DFT results

[r2SCAN] Zr substituting for Ni at the Σ5 (310)[001] symmetric tilt grain boundary in CsCl-type NiAl, substituting for Ni 1.4 Å from the boundary plane, one solute atom per 0.78 nm² (remark: not checked against measurements): ΔE_seg from a substitutional site in bulk NiAl (negative = attractive) = -1.42 eV